compound, symmetry, case, theory, remark, result
gaseous ScCp, -, name: (cyclopentadienyl)scandium, r2SCAN-D4//ωB97X-D3(BJ), "the singlet is spin-contaminated, so the true gap is probably about twice this", triplet-to-singlet electronic energy change 0.19 eV
AlP, F-43m, "Sn on P's site at the intrinsic stacking fault on (111), charge -1", PBEsol on rescaled r2SCAN geometries (VASP), not checked against measurements; uncertain by about 0.005 eV from the potential step across the fault, "dopant segregation energy at the site closest to the fault plane, taken from the side of the polar fault with the lower dopant energy, negative values meaning segregation is favored -0.016 eV; dopant segregation energy at the most favorable site near the fault, taken from the side of the polar fault with the lower dopant energy, negative values meaning segregation is favored -0.018 eV"
quartz (O₂Si), No. 154, "magnesium incorporated on the silicon sublattice paired with carbon incorporated on the oxygen sublattice, charge -1, spin 1/2, about C1 symmetry, nucleus: Mg with 3 O at 1.85 to 2.41 Å and 1 C at 2.06 Å, part of the defect, 2.06 Å from the atom with the most spin", HSE06, -, magnesium-25 quadrupole coupling constant eQV_zz/h 25.0 MHz; nuclear quadrupole coupling asymmetry η 0.27; atomic spin population (Voronoi partitioning) 0.004 electrons; PAW-sphere s spin population of the atom -0.004 electrons; net p-electron spin within the atom's projector augmented-wave sphere -0.001 electrons; N_d↑ − N_d↓ in the atom's PAW sphere 0.001 electrons
an adlayer of CH3O on Si-terminated IrSi(011) (axes b < a < c), -, 1.57 nm² cell, optB88-vdW//rev-vdW-DF2, not checked against measurements, "average formation energy per adsorbate at a coverage of 0.6 nm⁻², relative to gas-phase CH₄, H₂O and H₂ -0.30 eV; average formation energy per adsorbate at a coverage of 2.5 nm⁻², relative to gas-phase CH₄, H₂O and H₂ -0.34 eV; average formation energy per adsorbate at a coverage of 3.8 nm⁻², relative to gas-phase CH₄, H₂O and H₂ -0.35 eV; average formation energy per adsorbate at a coverage of 5.1 nm⁻², relative to gas-phase CH₄, H₂O and H₂ -0.35 eV"
Ca-doped anatase TiO₂ with 2 Ca substituting for Ti and 2 oxygen vacancies per 8 formula units, -, "minimum-energy configuration among those examined, no residual stress, sp. gr. P-1, anatase parent-cell axes (a ≤ b)", PBEsol, the same calculation in PBEsol on the r2SCAN+rVV10 structure missed its lab check; the anatase cell is probably only metastable; the anatase cell is partly reconstructed, high-frequency dielectric constant along a 4.42; ion-clamped dielectric constant along b 4.19; clamped-ion dielectric constant in the c direction 4.58
the reaction 2 Ni(CH2CHCH2)Cp(g) + 1/2 Si2Cl6(g) + 7/2 H2(g) → Ni2Si(s) + 2 CpH(g) + 2 CH3CHCH2(g) + 3 HCl(g), -, -, ωB97M(2) with measured sublimation enthalpies and rev-vdW-DF2's formation energy of the solid, the same calculation in ωB97M-V missed its lab check, enthalpy of reaction at 298 K 1.33 eV
"m-ZrO₂ (110) slab in vacuum (P21/c, 7 cation layers)", -, before adsorption, HSE06 on r2SCAN+rVV10 geometries, not checked against measurements, surface formation energy (mean of both faces) 1.56 J/m^2; E − E(bulk monoclinic P21/c) 535.9 meV per cation; absolute difference in E_vac between the top and bottom surfaces 0.06 eV
a-InGaZnO₄ obtained at a quenching rate of 3 K ps⁻¹, -, "O atom (neighbours Ga at 1.97 Å (which has 3 O), In at 2.20 Å (5 O), In at 2.23 Å (4 O), In at 2.37 Å (6 O); 2.64 Å from the defect) at an O vacancy (charge +1; the missing O was bonded to 1 In, 1 Ga and 2 Zn; nearest metals Ga at 1.8 Å, Zn at 1.9 Å, In at 2.5 Å, Zn at 2.8 Å and Ga at 3.6 Å)", HSE06 on r2SCAN geometries, not checked against measurements; a learned potential made the glass; it may ionize in a larger cell; this form is never the stable one in HSE06, ¹⁷O Fermi contact term -98.0 MHz; smallest-magnitude principal component of the oxygen-17 hyperfine interaction -89.0 MHz; principal ¹⁷O HFCC (middle in magnitude) -90.0 MHz; ¹⁷O hyperfine coupling A_zz (largest-magnitude principal value) -116 MHz
a-HfO₂ (6.7 OH/nm²), -, "reaction O-H* + HfCp(NMe2)3 → O-Hf(C5H5)(NMe2)2* + HNMe2 (HfCp(NMe2)3 = (cyclopentadienyl)tris(dimethylamido)hafnium) at a full inhibitor layer of acetic acid (bound by AcOH + OH* → C2H3O2* + H2O; 6.7 per nm²), less one molecule per cell,, in-plane cell area 1.19 nm², pressure of the gas 10 Pa", transition-state theory on r2SCAN+rVV10, "not checked against measurements; a surface atom is drawn up, over an unknown barrier; from a constrained structure, not a true saddle; one patch of a glass that a learned potential made; the top may be a constrained point on the way into the layer; with estimated vibrations", "E_a(from adsorbed state, 250 °C) in the Arrhenius rate law 2.46 eV; log10 of the attempt frequency for reaction from the adsorbed state in s⁻¹ at 250 °C 8.1; log10 k_fwd (k_fwd in s⁻¹, adsorbed reactant) at 250 °C -15.6; log10 of the reactive uptake coefficient at 250 °C -28.3"
bare Mo(110), -, "reaction [C5H7O2]* + Mo(C6H6)2 → [C5H7O2]Mo(C6H6)* + C6H6 at a full inhibitor layer of acetylacetone (enol) (bound by Hacac → C5H7O2* + ½ H2; 3.3 per nm²), less one molecule per cell,, 1.54 nm² cell, gas at 10 Pa", transition-state theory on optB88-vdW//r2SCAN+rVV10, "not checked against measurements; from a constrained structure, not a true saddle; the constraint may raise the top; with estimated vibrations", "log10 k_fwd (k_fwd in s⁻¹, adsorbed reactant) at 250 °C -9.6"
"H/Si₀.₅Ge₀.₅(100)-(2×1) with two H per dimer, one on each atom", -, "Mo atom (in Cl2HMoO; bonded to O, H and 2 Cl, and to Ge of the surface) of reacted MoO2Cl2 (split into Cl2HMoO (with H from the slab, on Ge) and O (on Si)), adsorbed at an areal density of 0.82/nm²", r2SCAN on r2SCAN+rVV10 geometries, one random arrangement of the alloy; other products may be lower, ground-state Bader charge of Mo 1.83 e
the gas-phase dissociative electron attachment e⁻ + NiCpF → NiCp + F⁻, -, -, r2SCAN-D4//ωB97X-D3(BJ), not checked against measurements, thermochemical threshold E_th(0 K) 2.25 eV